Computed values

Within DFT-HSE06, a Ga-on-N antisite defect (GaN) in α-gallium mononitride (charge 0, spin 1, about C3v symmetry, nucleus: Ga with 3 N at 1.92 to 1.94 Å and 1 Ga at 2.30 Å, 2.3 Å from the atom with the most spin, mean of 3 alike) is found to have a quadrupole coupling eQVzz/h of ⁶⁹Ga of 19.1 MHz, a field-gradient asymmetry η of 0.47, a net spin on the atom (in its Voronoi cell) of 0.195 electrons, a net s spin on the atom (in its PAW sphere) of 0.029 electrons, a net p spin on the atom (in its PAW sphere) of 0.100 electrons and a net d spin on the atom (in its PAW sphere) of 0.020 electrons.